r2SCAN gives La2Zn3Ag5 (C2) an avg. distance from Zn to its 5 NNs of 2.648 Å and an avg. distance from Ag to its 5 NNs of 2.694 Å.